Simulation summary

[HISS] an As vacancy near the interface of Al2O3 on cation-terminated In0.5Ga0.5As(001), 4.9 Å into the In0.5Ga0.5As from interface 1, the upper cation-terminated (001) face of In0.5Ga0.5As against Al2O3, at a site bonded to 2 Ga + 2 In, Fermi level at the VBM of In0.5Ga0.5As, against grey As (remark: one site in one model; not converged with the cell's size; not checked against measurements): formation energy (charge +3) = 2.48 eV, formation energy (charge +2) = 2.68 eV